Computed values

Crystal	Case	Theory	Remark	Result
O vacancy near the interface of amorphous Al2O3 on monolayer WSe2	5.5 Å inside amorphous Al2O3 from interface 2, site coordinated by 3 Al, Fermi level at the valence band maximum of single-layer WSe2, relative to O2 molecules	HISS	one site in one model; includes a wider rearrangement of the stack; an unsure charge correction; a lower structure may be missing; not checked against measurements	defect formation energy E_f for q = +2 3.11 eV
H_i near the interfaces of the Hf0.5Zr0.5O2/SiO2/Si(001) stack	0.7 Å into the amorphous SiO2 from interface 2, the first interface of SiO2 with Hf0.5Zr0.5O2, bonded to 1 O at charge +1, bonded to 1 Si at charge -1, Fermi level at the VBM of Si, against H2 molecules	HISS	one site in one model; includes a wider rearrangement of the stack; its depth differs with its charge; not checked against measurements	defect formation energy E_f for q = -1 0.52 eV
O(ads) as an atomic adsorbate on Al-terminated Ni2Al3(10-11)	-	RPBE//rev-vdW-DF2	the same calculation in rev-vdW-DF2 missed its lab check	formation energy relative to H2O(g) and H2(g) -1.77 eV
extra hydrogen atom in an interstitial position near the SiO2/SiC(1-100) boundary (4H polytype)	depth 5.6 Å in amorphous SiO2 measured from interface 2, bonds to 1 O in the +1 charge state and to 1 O in the -1 state, Fermi energy at the VBM of 4H-SiC, referenced to molecular H2	r2SCAN	one site in one model; not checked against measurements	defect formation energy E_f for q = +1 -0.15 eV
O vacancy near the Al2O3/In-terminated InAs(001) interface	1.8 Å into the amorphous Al2O3 from interface 2, the lower cation-terminated (001) face of InAs against Al2O3, at a site bonded to 3 Al, Fermi level at the VBM of InAs, against O2 molecules	HSE06	one site in one model; not checked against measurements	defect formation energy E_f for q = 0 5.91 eV
OH adsorbed on Si-terminated IrSi(011) (b < a < c) precovered with 15.3 Si nm⁻²	slab cell with a surface area of 1.57 nm²	rev-vdW-DF2	this method missed its lab check on clean surfaces; the layer is metastable	formation energy relative to H2O(g) and H2(g) -1.41 eV; adsorption energy relative to that on the clean surface (positive = destabilized) -0.16 eV
cyclic CCHCH(O)CHCH adsorbed on the Pt(111) surface	-	optB88-vdW//rev-vdW-DF2	the same calculation in rev-vdW-DF2 missed its lab check	E_form (ref. H2O(g), CH4(g), H2(g)) 6.45 eV
N on O's site near the interface of amorphous Al2O3 on amorphous In3GaZn2O8	0.1 Å into the amorphous In3GaZn2O8 from interface 1, at a site bonded to 1 Al + 1 Ga + 1 In, Fermi level at the VBM of amorphous In3GaZn2O8, against N2 molecules and O2 molecules	HISS	one site in one model; not converged with the cell's size; not checked against measurements	defect formation energy E_f for q = +1 3.06 eV
H interstitial defect in the vicinity of the orthorhombic HfO2(100)/a-SiO2 interface	1.8 Å into the amorphous SiO2 from interface 1, bonded to 1 O at charge +1, bonded to 1 Si at charge -1, Fermi level at the VBM of orthorhombic HfO2, against H2 molecules	HISS	one site in one model; the H stays a proton, with its electrons on the stack's own atoms; not checked against measurements	defect formation energy E_f for q = 0 1.78 eV
CH2C(C)CH/RuAl(110) with mixed Al/Ru termination	-	rev-vdW-DF2	this method missed its lab check	formation energy relative to CH4(g) and H2(g) 4.61 eV
CH3CHI adsorbed on Ru(0001) precovered with 2.5 acac per nm²	1.59 nm² cell, acac: acetylacetonate	RPBE//rev-vdW-DF2	the same calculation in rev-vdW-DF2 missed its lab check on clean surfaces	E_form (ref. CH4(g), HI(g), H2(g)) 2.80 eV
CH2CHCH* on Al/Ir-terminated IrAl(110) precovered with 3.9 Al*/nm²	slab cell with a surface area of 1.02 nm²	optB88-vdW//rev-vdW-DF2	the same calculation in rev-vdW-DF2 missed its lab check on clean surfaces	formation energy relative to CH4(g) and H2(g) 1.86 eV; adsorption energy relative to that on the clean surface (positive = destabilized) -0.99 eV
(N2)_i in a-InZnO (In:Zn = 1:3)	at a site beside a void where it rests at charge 0 as an N2 molecule, with N bonded to In at 2.47 Å, and N bonded to Zn at 2.18 Å, Fermi level at the conduction band minimum, against N2 gas	HISS	a learned potential made the glass; not checked against measurements; without dispersion; one site in one model; includes a lasting rearrangement of the glass	E^f (q = 0) 1.82 eV
SiH3SiH2 on Ni/Si-terminated NiSi(111) with 2.6 preadsorbed PF3 per nm²	slab cell with a surface area of 1.16 nm²	rev-vdW-DF2	this method missed its lab check on clean surfaces	formation energy relative to SiH4(g) and H2(g) -0.78 eV; adsorption energy relative to that on the clean surface (positive = destabilized) 0.21 eV
incoming O atom adsorbed on Mo(321) with 13.2 O per nm² already on the surface	slab cell with a surface area of 1.67 nm²	r²SCAN+rVV10//rev-vdW-DF2	the same calculation in rev-vdW-DF2 missed its lab check on clean surfaces; the layer rearranges into a lower form than its reference	formation energy relative to H2O(g) and H2(g) -1.97 eV
adsorbed CH3C(CH3)NCCH2 on the Al/Cu-terminated (001) facet of the η2 phase of CuAl (lattice parameters a > c > b)	-	rev-vdW-DF2	this method missed its lab check	E_form (ref. CH4(g), NH3(g), H2(g)) 4.41 eV
an O vacancy in amorphous In-Sn oxide (In:Sn = 1:1)	mean over 5 sites with 2 In + 1 Sn around the O site, Fermi level at the conduction band minimum, against ½O2	HSE06	a learned potential made the glass; not checked against measurements; some of its traps are shallow in r2SCAN, and may ionise in a larger cell	E^f (q = 0) 2.73 eV
F at an interstitial site in amorphous In-Ga-Zn oxide (In:Ga:Zn = 2:1:3 at. ratio)	site where it relaxes to a fluoride ion in charge state -1, F coordinated to two Zn atoms at 2.06 and 2.06 Å, E_F at the CBM, relative to ½F2	r2SCAN	a learned potential made the glass; not checked against measurements; one site in one model; includes a lasting rearrangement of the glass	E^f (q = -1) -3.09 eV
Ni(CH2CHCH2)Cp adsorbed on Al/Ni-terminated NiAl(110) precovered with 3.0 (Cp) per nm²	slab cell with a surface area of 1.64 nm²	optB88-vdW//rev-vdW-DF2	the same calculation in rev-vdW-DF2 missed its lab check on clean surfaces	formation energy with respect to gas-phase allyl(cyclopentadienyl)nickel -0.72 eV
cyclo[CCHCHCHCH] adsorbed on Ni-terminated δ-Ni2Si(100) (axes b < a < c) precovered with 15.3 Si per nm²	1.05 nm² cell	rev-vdW-DF2	this method missed its lab check on clean surfaces	formation energy relative to CH4(g) and H2(g) 5.62 eV; adsorption energy relative to that on the clean surface (positive = destabilized) 0.21 eV
Ni(CH2CHCH2)Cp adsorbed on Si-terminated NiSi2(111) precovered with 5.2 H per nm²	1.15 nm² cell	RPBE//rev-vdW-DF2	the same calculation in rev-vdW-DF2 missed its lab check on clean surfaces	formation energy with respect to gas-phase allyl(cyclopentadienyl)nickel -0.17 eV; adsorption energy relative to that on the clean surface (positive = destabilized) 0.28 eV
interstitial H in amorphous In-Sb oxide (In:Sb = 5:1)	mean over 5 sites with 3 In around the hydroxyl's O, Fermi level at the conduction band minimum, against ½H2	HSE06	a learned potential made the glass; not checked against measurements	E^f (q = +1) -1.22 eV
Hf(MeCp)2(NH3) adsorbed on Hf/N-terminated HfN(100)	-	RPBE//rev-vdW-DF2	the same calculation in rev-vdW-DF2 missed its lab check; some starts fell apart, so it may be short-lived	E_f (vs. Hf(s), CH4(g), NH3(g), H2(g)) 14.48 eV
an O vacancy near the interface of amorphous HfO2 on amorphous In2O3	0.6 Å into the amorphous In2O3 from interface 1, at a site bonded to 1 Hf + 2 In, Fermi level at the VBM of amorphous In2O3, against O2 molecules	HISS	one site in one model; not checked against measurements	defect formation energy E_f for q = +1 0.91 eV; defect formation energy E_f for q = 0 3.36 eV